Formula; Symmetry; Theory; Plasma energy [eV]; rms band velocity at the Fermi level [×10⁵ m/s]; Resistivity–mean free path product (ρλ) [×10⁻¹⁶ Ω m²]; Minimum plasma frequency [eV]; Largest intraband plasma frequency [eV]; ρλ product along the best axis [×10⁻¹⁶ Ω m²]
Sr3Mg2Zn9; Immm; r2SCAN; 3.61; 5.18; 21.8; 3.35; 4.07; 17.1